Relaxed structures from a DFT study of these cases, among others:
- MoF6 adsorbed on a full inhibitor layer of butanal (bound by butanal → C4H7O* + ½ H2; 5.9 per nm²) on bare Mo(110)
- the reaction [C4H7O]* + MoF6 → F* + [C4H7O]MoF5* at a full inhibitor layer of butanal (bound by butanal → C4H7O* + ½ H2; 5.9 per nm²) on bare Mo(110)
- the reaction MoF6 → MoF5* + F* at a full inhibitor layer of butanal (bound by butanal → C4H7O* + ½ H2; 5.9 per nm²) on bare Mo(110)
- the reaction MoF6 → MoF4* + F* + F* at a full inhibitor layer of butanal (bound by butanal → C4H7O* + ½ H2; 5.9 per nm²) on bare Mo(110)
- MoF6 adsorbed on a full inhibitor layer of butanal (bound by butanal → C4H7O* + ½ H2; 5.9 per nm²), less one molecule per cell, on bare Mo(110)
- the reaction MoF6 → MoF4* + F* + F* at a full inhibitor layer of butanal (bound by butanal → C4H7O* + ½ H2; 5.9 per nm²), less one molecule per cell, on bare Mo(110)
- the reaction MoF6 → MoF6* (between the inhibitors) at a full inhibitor layer of butanal (bound by butanal → C4H7O* + ½ H2; 5.9 per nm²), less one molecule per cell, on bare Mo(110)
- the reaction MoF6 → MoF5* + F* at a full inhibitor layer of butanal (bound by butanal → C4H7O* + ½ H2; 5.9 per nm²), less one molecule per cell, on bare Mo(110)

They can include metastable forms and reference structures, such as a clean host or a free molecule. Learned potentials proposed many of the starting structures, and made any amorphous part.

A slab (C32F6H56Mo89O8), relaxed in r2SCAN+rVV10 with the first 44 atoms held:
191
Lattice="12.9631 0 0 -6.1003 11.8623 0 0 0 30" pbc="T T F"
Mo 6.482 0 6
Mo 9.15 0.539 6
Mo 11.819 1.078 6
Mo 1.525 1.618 6
Mo 4.194 2.157 6
Mo 6.863 2.696 6
Mo 9.532 3.235 6
Mo -0.762 3.774 6
Mo 1.906 4.314 6
Mo 4.575 4.853 6
Mo 7.244 5.392 6
Mo -3.05 5.931 6
Mo -0.381 6.47 6
Mo 2.288 7.01 6
Mo 4.957 7.549 6
Mo 7.625 8.088 6
Mo -2.669 8.627 6
Mo 0 9.166 6
Mo 2.669 9.706 6
Mo 5.338 10.245 6
Mo -4.957 10.784 6
Mo -2.288 11.323 6
Mo 0 0 8.223
Mo 2.669 0.539 8.223
Mo 5.338 1.078 8.223
Mo 8.007 1.618 8.223
Mo 10.676 2.157 8.223
Mo 0.381 2.696 8.223
Mo 3.05 3.235 8.223
Mo 5.719 3.774 8.223
Mo 8.388 4.314 8.223
Mo -1.906 4.853 8.223
Mo 0.763 5.392 8.223
Mo 3.431 5.931 8.223
Mo 6.1 6.47 8.223
Mo 8.769 7.01 8.223
Mo -1.525 7.549 8.223
Mo 1.144 8.088 8.223
Mo 3.813 8.627 8.223
Mo 6.482 9.166 8.223
Mo -3.813 9.706 8.223
Mo -1.144 10.245 8.223
Mo 1.525 10.784 8.223
Mo 4.194 11.323 8.223
Mo 1.516 1.597 10.435
Mo 4.182 2.167 10.391
Mo 9.532 3.226 10.381
Mo 1.887 4.28 10.445
Mo -3.047 5.927 10.447
Mo 2.289 7.017 10.431
Mo 7.64 8.103 10.448
Mo 0.004 9.18 10.445
Mo 5.314 10.241 10.435
Mo -4.953 10.785 10.437
Mo 9.123 0.522 10.513
Mo 11.806 1.062 10.469
Mo 6.881 2.698 10.5
Mo -0.759 3.769 10.474
Mo 4.607 4.852 10.475
Mo 7.254 5.395 10.479
Mo -0.361 6.448 10.476
Mo 4.962 7.562 10.472
Mo -2.641 8.63 10.467
Mo 2.665 9.731 10.48
Mo -2.295 11.303 10.472
Mo 0.361 11.86 10.472
Mo 10.63 2.168 12.533
Mo 3.437 5.837 12.519
Mo 12.87 0.093 12.599
Mo 2.802 0.578 12.581
Mo 5.275 1.049 12.559
Mo 2.972 3.125 12.575
Mo -1.949 4.734 12.624
Mo 8.744 7.054 12.557
Mo -1.438 7.588 12.644
Mo 3.811 8.616 12.633
Mo 6.497 9.151 12.617
Mo 7.936 1.774 12.666
Mo 0.431 2.681 12.738
Mo 5.598 3.826 12.652
Mo 8.505 4.305 12.669
Mo 0.817 5.395 12.663
Mo 6.267 6.57 12.739
Mo 1.195 7.971 12.661
Mo -3.831 9.703 12.692
Mo -1.09 10.095 12.704
Mo 1.525 10.723 12.744
Mo 4.222 11.357 12.795
O 6.77 0.569 14.024
O 3.916 4.228 14.079
O -0.409 4.416 14.131
O 3.965 7.084 14.097
O 6.358 5.074 14.225
F -3.654 11.241 14.18
O 10.485 0.989 14.316
C 2.735 7.668 14.444
O -4.023 8.414 14.355
O 2.923 10.618 14.383
F -1.951 6.825 14.526
C 11.686 0.344 14.552
C -0.06 1.169 14.612
C 7.669 4.756 14.624
C 1.564 6.79 14.57
C 7.713 9.061 14.587
H -0.412 2.212 14.742
C 7.878 3.317 14.715
H 1.879 5.734 14.709
C 6.559 8.205 14.708
H 6.885 2.848 14.776
H 6.908 7.161 14.8
F -1.065 10.275 14.786
H 4.674 1.655 15.128
H 2.861 8.408 15.232
H 7.828 9.881 15.283
H 5.532 11.429 15.314
C 6.446 0.576 15.371
C 3.913 4.403 15.44
H 8.086 5.441 15.363
Mo -2.269 8.687 15.422
C -0.334 4.367 15.507
H 1.868 1.146 15.611
H 0.536 8.331 15.554
H 9.806 3.076 15.675
H -0.248 6.78 15.728
C 0.716 7.271 15.725
C 3.101 10.746 15.722
C 0.848 0.798 15.783
C 5.339 1.145 15.829
H 8.765 1.698 15.793
C 8.766 2.789 15.829
H 2.446 2.99 15.805
H 4.626 5.149 15.765
H -5.158 11.578 15.838
H 0.665 4.123 15.857
H -2.307 4.912 15.921
H 4.729 8.06 15.866
C 5.71 8.521 15.936
H 7.153 0.038 15.981
H 5.545 9.599 15.99
H 3.951 11.352 15.994
C 3.102 3.731 16.254
C -1.353 4.591 16.33
F -3.249 10.035 16.295
F -3.227 7.445 16.525
H 1.457 9.653 16.452
C 2.366 10.193 16.691
F -1.073 8.858 16.875
C 0.327 1.303 17.125
C 1.367 7.064 17.088
H 2.408 7.393 17.097
H 0.385 2.387 17.203
C 8.271 3.246 17.201
H 6.51 6.944 17.195
C 6.403 8.034 17.21
H 3.864 0.718 17.265
H 12.243 1.025 17.273
C 4.903 1.075 17.253
H 7.214 2.997 17.327
H 8.379 4.326 17.333
H 7.407 8.451 17.314
H 1.35 6.007 17.355
H 4.876 2.09 17.661
C 3.04 3.915 17.737
C -1.244 4.467 17.816
H -0.338 11.023 17.778
H 0.908 0.872 17.944
H 4.042 5.836 17.905
H 0.826 7.618 17.857
H 8.829 2.757 18.003
H 2.047 4.296 18.008
H 4.827 10.884 18.012
C 5.756 0.189 18.145
H 9.79 0.367 18.133
H -1.788 3.566 18.133
H -0.199 4.296 18.094
H 5.111 4.449 18.108
H 5.819 8.297 18.096
C 2.74 10.274 18.141
H 6.786 0.553 18.187
H 3.085 2.931 18.214
C 4.107 4.828 18.32
H -1.294 6.593 18.281
H -2.857 5.816 18.356
H 2.987 9.262 18.488
C 3.893 11.211 18.475
C -1.799 5.672 18.572
H 1.856 10.556 18.721
H 5.363 0.183 19.164
H 3.999 4.907 19.403
H -1.679 5.53 19.648
H 4.057 11.247 19.553

A slab (C32F6H56Mo89O8), relaxed in r2SCAN+rVV10 with the first 44 atoms held:
191
Lattice="12.9631 0 0 -6.1003 11.8623 0 0 0 30" pbc="T T F"
Mo 6.482 0 6
Mo 9.15 0.539 6
Mo 11.819 1.078 6
Mo 1.525 1.618 6
Mo 4.194 2.157 6
Mo 6.863 2.696 6
Mo 9.532 3.235 6
Mo -0.762 3.774 6
Mo 1.906 4.314 6
Mo 4.575 4.853 6
Mo 7.244 5.392 6
Mo -3.05 5.931 6
Mo -0.381 6.47 6
Mo 2.288 7.01 6
Mo 4.957 7.549 6
Mo 7.625 8.088 6
Mo -2.669 8.627 6
Mo 0 9.166 6
Mo 2.669 9.706 6
Mo 5.338 10.245 6
Mo -4.957 10.784 6
Mo -2.288 11.323 6
Mo 0 0 8.223
Mo 2.669 0.539 8.223
Mo 5.338 1.078 8.223
Mo 8.007 1.618 8.223
Mo 10.676 2.157 8.223
Mo 0.381 2.696 8.223
Mo 3.05 3.235 8.223
Mo 5.719 3.774 8.223
Mo 8.388 4.314 8.223
Mo -1.906 4.853 8.223
Mo 0.763 5.392 8.223
Mo 3.431 5.931 8.223
Mo 6.1 6.47 8.223
Mo 8.769 7.01 8.223
Mo -1.525 7.549 8.223
Mo 1.144 8.088 8.223
Mo 3.813 8.627 8.223
Mo 6.482 9.166 8.223
Mo -3.813 9.706 8.223
Mo -1.144 10.245 8.223
Mo 1.525 10.784 8.223
Mo 4.194 11.323 8.223
Mo 1.514 1.598 10.424
Mo 4.177 2.169 10.398
Mo 9.537 3.227 10.382
Mo -3.05 5.937 10.444
Mo 2.291 7.015 10.434
Mo 7.644 8.099 10.444
Mo -0.002 9.179 10.439
Mo 5.322 10.237 10.439
Mo -4.954 10.783 10.435
Mo 6.46 0.007 10.474
Mo 9.127 0.525 10.519
Mo 11.812 1.064 10.462
Mo 6.879 2.699 10.505
Mo -0.755 3.775 10.47
Mo 1.892 4.295 10.451
Mo 4.604 4.853 10.482
Mo 7.254 5.403 10.484
Mo -0.361 6.457 10.475
Mo 4.958 7.555 10.471
Mo -2.645 8.632 10.468
Mo 2.66 9.735 10.482
Mo -2.3 11.311 10.471
Mo 10.635 2.164 12.524
Mo 12.879 0.104 12.586
Mo 2.798 0.569 12.591
Mo 5.289 1.046 12.58
Mo 2.97 3.123 12.559
Mo 8.525 4.319 12.635
Mo -1.906 4.73 12.631
Mo 3.429 5.859 12.575
Mo 8.781 7.04 12.602
Mo -1.49 7.533 12.571
Mo 1.193 7.988 12.644
Mo 3.838 8.585 12.622
Mo 6.525 9.124 12.628
Mo 7.903 1.794 12.688
Mo 0.415 2.686 12.733
Mo 5.589 3.833 12.659
Mo 0.815 5.42 12.691
Mo 6.264 6.56 12.709
Mo -3.87 9.7 12.678
Mo -1.056 10.146 12.668
Mo 1.482 10.729 12.724
Mo 4.219 11.359 12.774
O 6.743 0.627 14.116
O 3.912 4.195 14.073
O -0.344 4.397 14.174
O 6.295 5.125 14.237
O 3.871 7.158 14.163
F -3.525 11.174 14.209
O 10.486 0.976 14.299
O 2.895 10.672 14.311
C 11.69 0.326 14.54
C 2.653 7.767 14.477
O -3.995 8.533 14.497
C -0.081 1.19 14.596
C 7.635 4.892 14.567
C 1.474 6.918 14.634
C 7.7 9.163 14.59
H -0.5 2.211 14.701
C 7.95 3.468 14.703
H 1.793 5.857 14.745
F -1.861 7.309 14.664
C 6.571 8.261 14.756
F -1.418 9.783 14.792
H 6.999 2.945 14.865
H 6.945 7.248 14.946
H 4.416 0.183 15.234
H 2.782 8.554 15.216
H 7.742 10.039 15.228
H 8.038 5.599 15.294
H 5.525 11.416 15.309
C 6.389 0.822 15.443
H 9.988 3.389 15.404
C 3.879 3.909 15.419
C -0.142 4.302 15.536
H 3.931 2.842 15.624
H 5.02 9.516 15.62
H 1.712 1.656 15.663
C 8.994 3.079 15.736
H 0.346 8.392 15.684
C 2.905 10.886 15.652
H -4.764 11.831 15.699
C 0.878 0.95 15.759
H 9.058 1.99 15.782
H 0.853 3.937 15.79
C 0.655 7.36 15.833
C 5.168 0.579 15.911
H -0.255 6.782 15.897
C 5.602 8.628 15.878
H 4.881 7.82 15.978
Mo -2.595 8.643 15.984
H 3.784 11.402 16.016
H 7.21 1.163 16.059
H -2.003 5.038 16.124
H 3.823 5.884 16.066
H 1.055 10.022 16.084
C 3.817 4.842 16.365
C -1.055 4.619 16.45
C 1.948 10.484 16.489
F -3.326 10.206 16.704
F -3.458 7.189 16.792
C 0.207 1.103 17.121
C 8.702 3.639 17.126
C 1.41 7.206 17.149
H 2.409 7.649 17.115
H -0.289 2.067 17.214
H 8.784 4.727 17.156
C 6.302 8.827 17.223
H 6.971 9.691 17.225
H 12.416 0.328 17.281
C 4.757 0.726 17.342
H 3.742 1.143 17.364
H 7.693 3.374 17.446
H 1.524 6.147 17.387
F -1.341 8.688 17.429
H 6.905 7.951 17.479
H 5.783 2.574 17.788
C 3.808 4.542 17.826
H -1.46 11.584 17.768
H 0.942 1.01 17.925
H 9.4 3.235 17.863
C -0.839 4.455 17.923
H 9.133 0.71 18.041
H 3.834 3.462 17.987
H 0.855 7.681 17.958
H 5.566 8.973 18.018
C 2.007 10.655 17.973
H 0.227 4.297 18.121
H 5.931 4.92 18.116
C 5.68 1.572 18.205
H 4.1 11.184 18.25
H 6.681 1.147 18.279
H -1.34 3.536 18.254
H 2.873 4.897 18.275
H 1.029 11.004 18.319
H 4.902 6.313 18.433
H 2.117 9.667 18.436
C 4.974 5.228 18.541
H -0.959 6.569 18.451
C 3.107 11.575 18.485
H -2.465 5.695 18.635
C -1.384 5.614 18.753
H 5.287 1.666 19.218
H 4.978 4.995 19.608
H 3.046 11.684 19.568
H -1.168 5.457 19.812

A slab (C32H56Mo88O8), relaxed in r2SCAN+rVV10 with the first 44 atoms held:
184
Lattice="12.9631 0 0 -6.1003 11.8623 0 0 0 27.5" pbc="T T F"
Mo 6.482 0 6
Mo 9.15 0.539 6
Mo 11.819 1.078 6
Mo 1.525 1.618 6
Mo 4.194 2.157 6
Mo 6.863 2.696 6
Mo 9.532 3.235 6
Mo -0.762 3.774 6
Mo 1.906 4.314 6
Mo 4.575 4.853 6
Mo 7.244 5.392 6
Mo -3.05 5.931 6
Mo -0.381 6.47 6
Mo 2.288 7.01 6
Mo 4.957 7.549 6
Mo 7.625 8.088 6
Mo -2.669 8.627 6
Mo 0 9.166 6
Mo 2.669 9.706 6
Mo 5.338 10.245 6
Mo -4.957 10.784 6
Mo -2.288 11.323 6
Mo 0 0 8.223
Mo 2.669 0.539 8.223
Mo 5.338 1.078 8.223
Mo 8.007 1.618 8.223
Mo 10.676 2.157 8.223
Mo 0.381 2.696 8.223
Mo 3.05 3.235 8.223
Mo 5.719 3.774 8.223
Mo 8.388 4.314 8.223
Mo -1.906 4.853 8.223
Mo 0.763 5.392 8.223
Mo 3.431 5.931 8.223
Mo 6.1 6.47 8.223
Mo 8.769 7.01 8.223
Mo -1.525 7.549 8.223
Mo 1.144 8.088 8.223
Mo 3.813 8.627 8.223
Mo 6.482 9.166 8.223
Mo -3.813 9.706 8.223
Mo -1.144 10.245 8.223
Mo 1.525 10.784 8.223
Mo 4.194 11.323 8.223
Mo 1.519 1.586 10.432
Mo 4.179 2.169 10.425
Mo 9.541 3.226 10.38
Mo 9.896 5.911 10.418
Mo 2.299 7.025 10.447
Mo -2.65 8.615 10.443
Mo 0.006 9.19 10.405
Mo -4.961 10.765 10.416
Mo 6.474 0.002 10.459
Mo 9.132 0.518 10.49
Mo 11.821 1.065 10.462
Mo 6.871 2.692 10.504
Mo -0.752 3.77 10.465
Mo 1.899 4.31 10.47
Mo 4.602 4.857 10.495
Mo 7.249 5.389 10.498
Mo -0.374 6.464 10.473
Mo 4.963 7.554 10.498
Mo 7.64 8.097 10.463
Mo 2.678 9.723 10.468
Mo 5.326 10.231 10.463
Mo -2.304 11.321 10.453
Mo 2.668 0.525 12.549
Mo 10.628 2.148 12.522
Mo -1.512 7.543 12.507
Mo -0.023 0.088 12.621
Mo 7.966 1.752 12.622
Mo 2.958 3.161 12.557
Mo -1.921 4.762 12.616
Mo 3.421 5.931 12.629
Mo 8.818 6.995 12.627
Mo 1.14 8.038 12.613
Mo -1.148 10.205 12.578
Mo 5.269 1.092 12.677
Mo 0.406 2.682 12.748
Mo 5.569 3.819 12.71
Mo 8.521 4.314 12.68
Mo 0.771 5.447 12.683
Mo 6.256 6.536 12.704
Mo 3.763 8.576 12.721
Mo 6.539 9.109 12.655
Mo -3.826 9.644 12.693
Mo 1.524 10.731 12.669
Mo 4.252 11.36 12.748
O 7.068 0.459 14.045
O 3.883 4.25 14.082
O -0.381 4.364 14.128
O 10.443 0.946 14.298
O 6.28 5.102 14.278
O 3.624 7.201 14.334
O 3.041 10.491 14.27
O -3.837 8.334 14.353
C 11.655 0.321 14.543
H -0.659 10.498 14.492
C -1.194 11.524 14.528
C -0.139 1.215 14.615
C 7.597 4.765 14.619
C 1.18 6.986 14.62
C 2.39 7.791 14.573
C 7.939 9.003 14.614
C 5.876 0.7 14.717
H -0.58 2.225 14.709
H 6.814 2.859 14.668
C 7.811 3.32 14.686
C 6.696 8.227 14.727
H 1.438 5.92 14.802
H 6.961 7.166 14.849
H -3.3 11.36 14.914
H 2.46 8.595 15.299
H -4.896 9.804 15.347
H 5.504 11.423 15.321
C 3.773 3.881 15.393
H 8.029 5.413 15.385
H 0.046 8.597 15.437
H 3.956 2.817 15.541
C -0.457 4.405 15.498
H -2.431 5.006 15.47
H -0.809 7.077 15.475
C -2.363 11.502 15.481
H 5.954 1.324 15.605
C 0.176 7.53 15.632
C 2.994 10.773 15.596
H 1.652 1.621 15.714
H 8.682 1.659 15.72
H 4.778 8.408 15.731
C 0.767 0.984 15.815
C 8.614 2.742 15.839
H 9.646 3.098 15.822
H -4.975 11.815 15.807
C 5.827 8.636 15.912
H 0.945 10.498 15.888
H 3.652 0.618 15.966
H 0.474 4.143 15.997
H 5.901 9.72 16.046
H 3.953 11.007 16.039
C -1.59 4.731 16.112
H -2.263 9.418 16.054
H 3.344 5.763 16.198
C 3.47 4.703 16.396
C 1.896 10.734 16.353
C -2.258 10.4 16.532
H 6.175 6.851 17.082
C 0.642 7.331 17.073
H -1.334 10.504 17.108
C 0.076 1.249 17.153
H -0.344 2.257 17.19
H 6.912 2.715 17.193
C 7.951 3.06 17.182
H 1.622 7.791 17.226
C 6.289 7.934 17.188
H -3.097 10.444 17.231
H 12.216 0.548 17.318
H 0.732 6.269 17.313
H 7.932 4.133 17.384
H 7.344 8.143 17.392
H 9.37 6.016 17.487
C -1.811 4.787 17.586
H -2.114 6.939 17.706
H 3.477 3.132 17.831
C 3.331 4.218 17.802
H -0.051 7.783 17.787
C 1.873 11.047 17.816
H 9.761 0.409 17.934
H 10.604 3.89 17.904
H 7.275 0.016 17.981
H 0.776 1.14 17.985
H 8.471 2.569 18.01
C -2.623 6.018 17.99
H -0.854 4.762 18.116
H 5.706 8.25 18.057
H 2.306 4.399 18.155
H 3.93 10.571 18.33
H 1.435 10.199 18.358
C 3.222 11.399 18.426
H 5.338 4.708 18.464
H 4.16 5.989 18.744
C 4.305 4.906 18.758
H -2.802 6.039 19.066
H 3.119 11.629 19.487
H 4.166 4.56 19.784

A slab (C32F6H56Mo89O8, net moment 2.2 μB), relaxed in r2SCAN+rVV10 with the first 44 atoms held:
191
Lattice="12.9631 0 0 -6.1003 11.8623 0 0 0 30" pbc="T T F"
Mo 6.482 0 6
Mo 9.15 0.539 6
Mo 11.819 1.078 6
Mo 1.525 1.618 6
Mo 4.194 2.157 6
Mo 6.863 2.696 6
Mo 9.532 3.235 6
Mo -0.762 3.774 6
Mo 1.906 4.314 6
Mo 4.575 4.853 6
Mo 7.244 5.392 6
Mo -3.05 5.931 6
Mo -0.381 6.47 6
Mo 2.288 7.01 6
Mo 4.957 7.549 6
Mo 7.625 8.088 6
Mo -2.669 8.627 6
Mo 0 9.166 6
Mo 2.669 9.706 6
Mo 5.338 10.245 6
Mo -4.957 10.784 6
Mo -2.288 11.323 6
Mo 0 0 8.223
Mo 2.669 0.539 8.223
Mo 5.338 1.078 8.223
Mo 8.007 1.618 8.223
Mo 10.676 2.157 8.223
Mo 0.381 2.696 8.223
Mo 3.05 3.235 8.223
Mo 5.719 3.774 8.223
Mo 8.388 4.314 8.223
Mo -1.906 4.853 8.223
Mo 0.763 5.392 8.223
Mo 3.431 5.931 8.223
Mo 6.1 6.47 8.223
Mo 8.769 7.01 8.223
Mo -1.525 7.549 8.223
Mo 1.144 8.088 8.223
Mo 3.813 8.627 8.223
Mo 6.482 9.166 8.223
Mo -3.813 9.706 8.223
Mo -1.144 10.245 8.223
Mo 1.525 10.784 8.223
Mo 4.194 11.323 8.223
Mo 1.513 1.597 10.424
Mo 4.176 2.166 10.4
Mo 9.536 3.228 10.382
Mo 1.892 4.292 10.449
Mo -3.048 5.937 10.443
Mo 2.291 7.014 10.432
Mo 7.645 8.099 10.444
Mo 0 9.178 10.435
Mo 5.32 10.238 10.436
Mo -4.955 10.787 10.431
Mo 6.459 0.007 10.473
Mo 9.127 0.527 10.518
Mo 11.811 1.066 10.461
Mo 6.878 2.699 10.505
Mo -0.753 3.774 10.472
Mo 4.605 4.853 10.483
Mo 7.255 5.403 10.482
Mo -0.361 6.457 10.477
Mo 4.958 7.554 10.472
Mo -2.645 8.63 10.474
Mo 2.661 9.734 10.479
Mo -2.3 11.31 10.471
Mo 10.635 2.17 12.524
Mo 12.881 0.103 12.584
Mo 2.794 0.562 12.598
Mo 5.285 1.043 12.58
Mo 2.971 3.12 12.558
Mo 8.524 4.323 12.632
Mo -1.909 4.729 12.632
Mo 3.429 5.852 12.57
Mo 8.765 7.046 12.616
Mo -1.478 7.535 12.577
Mo 1.196 7.979 12.644
Mo 3.833 8.59 12.623
Mo 6.521 9.137 12.618
Mo 7.903 1.796 12.686
Mo 0.42 2.683 12.735
Mo 5.591 3.832 12.658
Mo 0.823 5.414 12.69
Mo 6.265 6.569 12.717
Mo -3.868 9.702 12.678
Mo -1.047 10.139 12.67
Mo 1.486 10.726 12.715
Mo 4.225 11.359 12.77
O 6.747 0.622 14.105
O 3.915 4.192 14.069
O -0.344 4.392 14.163
O 6.295 5.124 14.235
O 3.889 7.148 14.15
F -3.502 11.156 14.221
O 10.485 0.976 14.296
O 2.902 10.66 14.298
O -4.003 8.487 14.423
C 11.688 0.326 14.54
C 2.67 7.753 14.471
C -0.079 1.183 14.596
C 7.635 4.893 14.569
C 1.492 6.901 14.63
F -1.82 7.231 14.644
C 7.714 9.135 14.584
H -0.492 2.207 14.7
C 7.951 3.47 14.7
H 1.812 5.84 14.741
C 6.569 8.261 14.746
F -1.35 9.797 14.76
H 6.999 2.944 14.857
H 6.923 7.24 14.93
H 4.418 0.167 15.21
H 2.799 8.536 15.214
H 7.794 10 15.232
H 8.039 5.602 15.294
H 5.521 11.416 15.308
C 6.384 0.821 15.433
H 9.987 3.386 15.409
C 3.882 3.906 15.417
C -0.154 4.305 15.53
H 3.919 2.838 15.621
H 5.023 9.529 15.599
C 2.899 10.872 15.642
H 1.716 1.64 15.663
C 8.992 3.077 15.736
H 0.381 8.383 15.683
H -4.772 11.816 15.711
C 0.877 0.94 15.762
H 9.052 1.987 15.78
H 0.836 3.933 15.794
C 0.679 7.349 15.83
C 5.161 0.572 15.892
H -0.238 6.784 15.895
C 5.601 8.642 15.865
H 4.876 7.837 15.969
Mo -2.562 8.654 15.977
H 1.032 10.028 16.047
H 3.779 11.377 16.016
H 7.201 1.164 16.052
H -2.011 5.07 16.093
H 3.852 5.881 16.064
C -1.071 4.641 16.432
C 3.831 4.839 16.363
C 1.925 10.479 16.463
F -3.541 7.219 16.747
F -3.414 10.102 16.858
C 0.204 1.107 17.122
C 8.693 3.637 17.125
C 1.432 7.19 17.145
H 2.434 7.629 17.116
H -0.291 2.074 17.207
H 8.782 4.725 17.156
C 6.3 8.846 17.21
H 6.971 9.707 17.212
H 12.413 0.334 17.288
C 4.735 0.714 17.317
H 3.72 1.134 17.33
H 7.68 3.376 17.437
H 1.541 6.131 17.384
F -1.222 8.827 17.361
H 6.905 7.972 17.468
H -1.492 11.568 17.732
H 5.769 2.555 17.779
C 3.819 4.54 17.824
H 0.938 1.019 17.927
H 9.384 3.226 17.865
C -0.869 4.504 17.908
H 0.874 7.668 17.95
C 1.964 10.644 17.947
H 9.094 0.696 18.034
H 3.839 3.46 17.985
H 5.56 8.993 18.002
H 0.195 4.347 18.12
H 5.944 4.909 18.12
C 5.652 1.553 18.194
H 6.649 1.121 18.282
H -1.376 3.594 18.253
H 2.885 4.899 18.27
H 0.979 10.988 18.279
H 4.054 11.167 18.259
H 4.92 6.306 18.432
H -0.989 6.633 18.38
H 2.065 9.653 18.406
C 4.986 5.221 18.541
C 3.058 11.56 18.478
H -2.498 5.767 18.574
C -1.418 5.686 18.704
H 5.245 1.649 19.202
H 4.985 4.989 19.608
H 2.979 11.668 19.56
H -1.211 5.557 19.767
